DFT results

glassy InGaZnO4, O atom (bonded to 1 In, 1 Ga and 2 Zn; 2.72 Å from the defect) at interstitial H (charge -1; as H on metal; nearest metals Zn at 1.8 Å, In at 2.0 Å, Ga at 2.8 Å, Ga at 3.1 Å and In at 3.2 Å)
functional: LAK on r2SCAN geometries
remark: such values missed their lab check; a learned potential made the glass; usually not the lowest form at this charge; the sign means little, as η is near 1
¹⁷O quadrupole coupling C_Q (eQV_zz/h): -2.23 MHz